Calculations on MnBr2·4H2O in P21/c with r2SCAN+U+rVV10 yield a number of 3d electrons per manganese atom in filled states of 5.2, a DOS-weighted average of E − E_VBM over occupied Mn 3d states of -2.20 eV, a number of 2p electrons per oxygen atom in filled states of 5.0, a DOS-weighted average of E − E_VBM over occupied O 2p states of -5.30 eV, a number of 1s electrons per hydrogen atom in filled states of 0.4 and a DOS-weighted average of E − E_VBM over occupied H 1s states of -7.95 eV.
With DFT (r2SCAN), we obtain for La2Pd3GaAl4 in P-4m2 a hyperbolic spectral bandwidth Δ(ħω) of 0.00 eV and a mean imaginary part of the interband dielectric function from 800 to 2500 nm of 39.
Calculations on TbPtSn in P-62m with DFT (r2SCAN) yield a CIELAB lightness L* of 76, a CIELAB a* of 0.00, a CIELAB b* of 7 and a C* value in CIELAB color space of 7.
Calculations on Co2Rh3 in C2/m with DFT (r2SCAN) (remark: metallic, and in good metals electrons carry most of the heat) yield a ratio of bulk modulus to shear modulus of 2.34, a speed of sound (longitudinal) of 5.59 km/s, a transverse sound velocity of 2.92 km/s, a Debye velocity of 3.27 km/s, a Debye temperature θ_D of 415 K and an amorphous limit of the lattice thermal conductivity of 1.2 W/(m K).
With r2SCAN+rVV10, we obtain for Ti4OS8Cl6 in C2/c an energy separation between the two highest valence bands of 0.00 eV.
With r2SCAN+rVV10, we obtain for NbSe2S in P21/m an ε_1 at 633 nm of 3.7 and an ε″(633 nm) of 6.1.
With DFT (r2SCAN), we obtain for Sr2Pt5Ge4 in Fmmm a magnitude of the Ge quadrupole coupling constant of 40.4 MHz and a frequency of the uppermost Ge NQR line of 6.58 MHz.
Calculations on Rb3NaMn2Br9 in P-3m1 with r2SCAN+U+rVV10 yield a number of 4p electrons per rubidium atom in filled states of 6.0, a Rb 4p-band center vs. E_F (occupied states) of -9.84 eV, a number of 3d electrons per manganese atom in filled states of 5.2, a Mn 3d-band center vs. E_F (occupied states) of -3.88 eV, a number of 4p electrons per bromine atom in filled states of 5.6 and a Br 4p-band center vs. E_F (occupied states) of -1.90 eV.
Calculations on Ti3IrGa2 in P4/mmm with DFT (r2SCAN) yield a number of 3d electrons per titanium atom in filled states of 2.9, a Ti 3d-band center vs. E_F (occupied states) of -2.11 eV, a number of 5d electrons per iridium atom in filled states of 8.0, an Ir 5d-band center vs. E_F (occupied states) of -3.64 eV, a number of 4s electrons per gallium atom in filled states of 1.2 and a Ga 4s-band center vs. E_F (occupied states) of -7.29 eV.
Calculations on BaZn(SeO4)2 in R-3 with DFT (r2SCAN) yield a V_zz at the Ba nucleus of 6.30 ×10²¹ V/m², an EFG asymmetry parameter η at the Ba site of 0.00, a magnitude of the Ba quadrupole coupling constant of 36.0 MHz, a frequency of the uppermost Ba NQR line of 18.0 MHz, a V_zz at the Zn nucleus of -0.64 ×10²¹ V/m² and an EFG asymmetry parameter η at the Zn site of 0.00.
Calculations on La5Pd5Au2 in C2/m with DFT (r2SCAN) yield a hyperbolic spectral bandwidth Δ(ħω) of 0.00 eV and a mean imaginary part of the interband dielectric function from 800 to 2500 nm of 33.
Calculations on ordered Hf0.5Zr0.5 in P-6m2 with DFT (r2SCAN) yield a mean Bader basin volume V_Bader of Hf of 24.4 Å³ and a mean Bader basin volume V_Bader of Zr of 21.2 Å³.
Calculations on Sm2Co15Ga2 in R-3m with DFT (r2SCAN) yield a shortest Co–Co distance of 2.38 Å, a nearest-neighbour bond length d(Co–Ga) of 2.53 Å and a nearest-neighbour bond length d(Sm–Co) of 2.89 Å.
With r2SCAN+rVV10, we obtain for CoNbTe2 in Cmce a maximum sphere-projected spin moment of 1.18 μ_B, a mean spin-splitting energy over the uppermost 1 eV of the occupied bands of 0.022 eV, an average spin splitting in the lowest 1 eV of unoccupied states of 0.026 eV and an energy change from the most favourable altermagnetic order to the most favourable competing order of 2.8 meV per magnetic atom.
Calculations on SrNiF4 in Cmc21 with r2SCAN+U yield an effective mass of electrons of 14.00 m_e.
With DFT (r2SCAN), we obtain for PdAu5Bi4 in I4 a C11 of 116 GPa, a C12 of 70.2 GPa, a C13 of 67.0 GPa, a C33 of 116 GPa, a C44 of 16.3 GPa and a C66 of 11.9 GPa.